Calculated properties

unsupported 8-cation-layer Hf0.5Zr0.5O2 (011) slab cleaved from the monoclinic P21/c phase, Hf/Zr/Hf/Zr plane sequence, 1 substitutional NH on O sites per side per 38 Å² cell by one-shot HSE06 on r2SCAN+rVV10 orbitals and geometries (remark: this method missed its lab check; sensitive to the arrangement of H; the k-mesh can miss a band edge) -> ionisation energy from the bulk band edge (face with the higher vacuum level) 7.11 eV, bulk-referenced IP of the surface with the lower vacuum energy 7.07 eV
cubic ZrN (space group Fm-3m), pure shear stress on the (111) plane in the [11-2] direction by RPBE (remark: past the first instability in r2SCAN) -> true shear stress τ at γ = 28% 33.3 GPa, true shear stress τ at γ = 31.5% 34.6 GPa, true shear stress τ at γ = 35% 35.4 GPa, true shear stress τ at γ = 38.5% 35.7 GPa, true shear stress τ at γ = 42% 35.9 GPa, true shear stress τ at γ = 45.5% 35.7 GPa
monoclinic HfO2(010) between TiN(001) electrodes, Hf atom (bonded to 5 O at 1.97 to 2.28 Å and 1 N at 2.28 Å; 2.3 Å into the monoclinic HfO2(010) from the electrode's outer plane) in a stack by r2SCAN ΔSCF (remark: atoms' shifts narrowly missed their lab check; one small model of the interface; the stack has a lower, rebuilt form; a final state screened by an electron from the metal, up to 1 eV under the poorly screened one; the oxide's binding energies are probably too high) -> Hf 4f core-level shift relative to the free HfF4 molecule (solid BE from EF, molecular BE from E_vac) -8.77 eV
gaseous Ru(C2H4), name: (ethylene)ruthenium by binary-encounter-Bethe (BEB) theory on Hartree-Fock orbitals with an ωB97M-V threshold (remark: not checked against measurements; Hartree-Fock's electronic state may differ from DFT's) -> σ_ion (total, electron impact, 50 eV) 12.6 Å², σ_ion (total, electron impact, 70 eV) 12.9 Å², σ_ion (total, electron impact, 100 eV) 12.4 Å², σ_ion (total, electron impact, 200 eV) 9.78 Å², σ_ion (total, electron impact, 500 eV) 5.74 Å², σ_ion (total, electron impact, 1000 eV) 3.48 Å²
rhombohedral LaAlO3 (space group R-3c), Pt interstitial defect by DD-RSH-CAM -> nearest-neighbour Pt–O distance, charge state +4 1.83 Å, nearest-neighbour Pt–O distance, charge state +3 1.88 Å, nearest-neighbour Pt–O distance, charge state +2 1.98 Å, nearest-neighbour Pt–O distance, charge state 0 1.91 Å
gas-phase dissociation Te(NMe2)2⁻ → Te(NMe2)⁻ + NMe2 by ωB97M-V//ωB97X-D3(BJ) (remark: not checked against measurements) -> dissociation energy D_0 0.51 eV
H-terminated Si(001)-(2×1), band of the bend of SiH bonded to three Si (the higher in wavenumber of 2 such; one mode per cell) at the reacting site after the step BH3(g) + H* → BH2* + H2(g) (at a surface Ge atom next to Si), lateral cell size 2.4 nm² by rev-vdW-DF2 (remark: not checked against measurements; the product may have lower forms) -> infrared intensity I⊥ (per cell, field perpendicular to the surface plane) 0.2 km/mol
ZnTe (space group F-43m), Ge on Te's site by DD-RSH-CAM -> nearest-neighbour Ge–Zn distance, charge state -2 2.36 Å, off-center distance of the Ge dopant, charge state -2 0.04 Å
bare Au(111), ordered monolayer of the carboxylic acid C19H38O2 (R-COOH → RCOO* + ½ H2, R = octadecyl) by optB88-vdW on rev-vdW-DF2 geometries (remark: this kind of calculation missed its lab check; without the herringbone reconstruction) -> surface coverage that minimizes the energy per molecule (out of 3.92, 4.58 and 5.49) 5.49 molecules/nm²
gas-phase reaction IrF5 + SiH4 → IrHF4 + SiH3F by r2SCAN-D4//PBE0-D3(BJ) (remark: not checked against measurements; spin-orbit coupling is treated only roughly; a ground state's spin is unsure) -> ΔH_rxn at 298 K -255.7 kJ/mol
threefold-coordinated Si atom bonded to two O and one Si near the interface of SiO2 on Si0.75Ge0.25(110) strained to the in-plane lattice constant of Si, 1.4 Å into the amorphous SiO2 from interface 1, total charge 0, reaction: Si-H + H2O → Si-OH + H2 by RPBE + transition-state theory with a kT/h prefactor (remark: one path at one site in one model; not checked against measurements) -> log10 of the ZPE-corrected forward rate constant in s⁻¹ at 125 °C -6.0, log10 of the ZPE-corrected forward rate constant in s⁻¹ at 400 °C 2.0
clean InAs(110) with adsorbed NH3, intact molecule, surface coverage 0.64 nm^-2 by r2SCAN+rVV10 (remark: this method missed its lab check) -> binding energy to the surface (negative if bound) -1.17 eV
hydrogenated amorphous silicon carbonitride (a-SiCN:H, 39 at.% H, Si36N22C28H54 cell), reaction Si-CH3 + CH3OH → Si-OCH3 + CH4 of one molecule with one Si-CH3 bond, product formed by breaking one 1.87 Å Si-C bond singled out for a low TS, attacked Si center bearing 2 N and 2 C, outgoing C attached to 3 H and 1 Si with its other bonds 109°, 110° and 114° from the one that breaks by r2SCAN+rVV10 (remark: the glass is a bond-switching model) -> net charge on the attacked Si by Bader partitioning 3.02 e, Bader charge of the molecule-derived O -1.39 e
hydrogenated amorphous silicon carbide (SiC:H) with 42% H (modelled as Si40C44H60), reaction Si-Si + NH3 → Si-NH2 + H-Si of one molecule with one Si-Si bond, at the bond with the lowest transition state found by r2SCAN on r2SCAN+rVV10 geometries (remark: barely checked against measurements; the glass is a bond-switching model; probably about 0.2 eV too low, to judge by coupled cluster on molecules) -> barrier to reaction from the molecule's energetically most favourable state beside the bond 1.47 eV
β-Si3N4, Ge substitutional on Si next to a Si-on-N antisite defect, charge +3, Cs symmetry, local vibrational mode: the 4th highest of 4, mostly of atoms other than the defect's Si, in a phonon gap by r2SCAN (remark: may lie within the host's longitudinal optical band) -> mode kinetic energy fraction on N at 1.85 Å from the defect's Si 0.55, fractional contribution to the mode's kinetic energy from the larger contributor of 2 nitrogen atoms 1.74 Å from the defect's silicon 0.05, KE(N)/KE(mode) for N at 1.74 Å from defect Si (lower ratio of 2 such atoms) 0.05, mode kinetic energy fraction on N at 1.66 Å from the defect's Si 0.04, fraction of the mode's kinetic energy on one Si atom 2.47 Å from the defect Si atom 0.04, mode kinetic energy fraction on the defect Si 0.04
amorphous oxide with a metal composition of In:Ga:Zn = 2:1:2, Ga atom (bonded to 5 O; 3.44 Å from the defect) at interstitial H (charge -1; as H on metal; nearest metals Zn at 1.6 Å, Zn at 1.7 Å, Ga at 2.8 Å, Zn at 3.3 Å and Ga at 3.3 Å) by r2SCAN (remark: such values missed their lab check; a learned potential made the glass; usually not the lowest form at this charge) -> ⁷¹Ga NMR quadrupolar coupling parameter C_Q -15.6 MHz, EFG asymmetry parameter η 0.40
Ti(NH3)I4* fragmentation step giving TiI4* + NH3* on a TiN(100) slab with an N/Ti mixed termination by r2SCAN+rVV10//rev-vdW-DF2 (remark: this method puts whole depositions too far uphill; an adsorbed state has a lower form, perhaps behind a barrier) -> reaction energy for separately adsorbed reactants and products 1.90 eV
wurtzite AlN (space group P63mc), Hf on Al's site, in its lowest form at each charge by HSE06 (remark: not checked against measurements) -> defect relaxation volume for q = 0 9.5 Å^3, slope of the defect formation energy versus biaxial strain in the (001) plane (tensile positive) for charge state 0 -206 meV/%, strain sensitivity of the defect formation energy under [100] uniaxial tensile stress, signed minimum over orientations (q = 0) -78 meV/%, maximum ∂E_form/∂ε over orientations, uniaxial tension along [100] with lateral relaxation, charge state 0 -64 meV/%
reaction MoH2Cp2* → MoHCp2* + H* on Si-terminated hexagonal MoSi2(10-11) by harmonic transition-state theory on RPBE//rev-vdW-DF2 (remark: the surface itself rearranges) -> 300 °C reverse rate constant per site at unit coverages, log10(k/s⁻¹) 9.0
isolated neutral P–I atom pair, state: lowest found, energy reference: free atoms by scalar-relativistic r2SCAN (remark: not checked against measurements) -> two-body interaction energy at 2 Å separation -1.006 eV, two-body interaction energy at 2.2 Å separation -2.373 eV
a Si dangling bond (backed by three Si) near the interface of HfO2/SiO2 on Si(001), 0.6 Å into the Si from interface 4, the lower (001) face of Si against SiO2, total charge 0, reaction: Si• + NH3 → Si-NH2 + H by r2SCAN (remark: one path at one site in one model; the released atom ends up bonded, not free; the bonds that change differ from those named; not checked against measurements) -> Ea (forward) 1.34 eV
gaseous Si(NMe2)(OMe), name: (dimethylamido)(methoxo)silicon by ωB97X-D3(BJ) -> Hirshfeld partial charge on silicon 0.21 e, q_Hirshfeld(NMe2) -0.06 e, Hirshfeld charge of the OMe group -0.15 e
thermal-mode ALD Rh on Rh(111) (precursor: Rh(CH2CHCH2)3, co-reactant: NH3), doses: 10 Pa for 2 s then 100 Pa for 10 s, with 5 s purges by a mean-field microkinetic model on optB88-vdW//rev-vdW-DF2 (worse than guessing on published processes) (remark: this model missed its lab check; the model has no sink for the precursor's carbon, so any that stays limits growth) -> low-temperature edge of the ALD window for temperatures scanned from 50 to 400 °C 375 °C
amorphous oxide with a metal composition of In:Ga:Zn = 1:1:4, In atom (bonded to 6 O; to 5 O without the defect; 2.67 Å from the defect) at interstitial H (charge -1; as a hydroxyl; nearest metals Zn at 2.5 Å, In at 2.5 Å, Zn at 2.6 Å, Zn at 2.6 Å and In at 2.7 Å) by LAK on r2SCAN geometries (remark: such values missed their lab check, which had only other elements; a learned potential made the glass; it may ionize in a larger cell; metals trap two of the electrons, and in HSE06 such forms are almost never as stable as charge +1; includes a lasting rearrangement of the glass) -> ¹¹⁵In NMR quadrupolar coupling parameter C_Q 86 MHz
bare C54-TiSi2(001), N atom (bonded to N, and to Si and Ti of the surface) of intact adsorbed N2O, coverage 0.64 per nm² by r2SCAN ΔSCF on r2SCAN+rVV10 geometries (remark: not checked against measurements; the thin slab distorts; the surface is metastable, as it has a lower form; at best metastable, as a reacted form is lower) -> N 1s XPS BE shift (ref. N bonded to N in N2O gas, adsorbate-free surface WF added) -7.38 eV, initial-state term of ΔEB(N 1s) relative to N bonded to N in gaseous N2O (adsorbate-free work function φ added to the surface EB) -2.38 eV, N 1s binding-energy shift due to final-state effects (relative to N bonded to N in N2O gas, with the adsorbate-free surface's work function added) -5.00 eV
a-In2O3, O atom (bonded to 3 In; 3.10 Å from the defect) at an O vacancy (charge 0; the missing O was bonded to 4 In; nearest metals In at 2.0 Å, In at 2.0 Å, In at 2.4 Å, In at 2.7 Å and In at 4.0 Å) by r2SCAN (remark: such values missed their lab check; a learned potential made the glass; it may ionize in a larger cell) -> C_Q (e²qQ/h) of ¹⁷O 4.57 MHz, EFG asymmetry parameter η 0.35
gas-phase negative ion formation via e⁻ + GeCl2(NH3) → GeCl(NH3) + Cl⁻ by B2GP-PLYP-D3(BJ)//ωB97X-D3(BJ) (remark: not checked against measurements) -> 0 K thermochemical threshold energy 0.62 eV
decomposition PH3* → PH2* + H* over Si-terminated IrSi(011), indexed with b < a < c by harmonic transition-state theory on r2SCAN+rVV10//rev-vdW-DF2 (remark: the same calculation in rev-vdW-DF2 missed its lab check on barriers; the saddle has no imaginary mode on a rigid slab) -> decadic logarithm of the forward rate coefficient in s⁻¹ at 200 °C 10.2, decadic logarithm of the forward rate coefficient in s⁻¹ at 300 °C 10.6, decadic logarithm of the forward rate coefficient in s⁻¹ at 400 °C 10.8, 300 °C reverse rate constant per site at unit coverages, log10(k/s⁻¹) 3.9, log10 of the reactive uptake coefficient per gas-surface collision at T = 300 °C 0.0
molecular N2 at an interstitial site in a-Ga-Zn-O (Ga:Zn atomic ratio 1:5), charge 0, as an N2 molecule, with N bonded to Zn at 2.43 Å, and N bonded to no metal by r2SCAN (remark: a learned potential made the glass) -> r(N–N) 1.096 Å, harmonic frequency of the defect's highest localized mode with the host clamped 2366 cm-1, mean QTAIM charge of those N atoms -0.05 e
the reaction CO2* → CO* + O* on Al-terminated RuAl(100) by rev-vdW-DF2 (remark: this method missed its lab check) -> intrinsic activation energy of the surface step, from the adsorbed reactant 0.96 eV, transition-state energy referenced to the vapor-phase reactant -0.71 eV
L12 LiAu3, cell and coordinates from the r²SCAN meta-GGA by r2SCAN -> ρ₀λ product (constant mean free path approximation) 12.0 ×10⁻¹⁶ Ω m²
single gas-phase pair of neutral N atoms, lowest-energy spin-unrestricted solution found by scalar-relativistic MP2 (remark: less sure, as one determinant describes the pair poorly; unlike r2SCAN's) -> excess of α over β electrons at an interatomic distance of 0.3 Å 0.00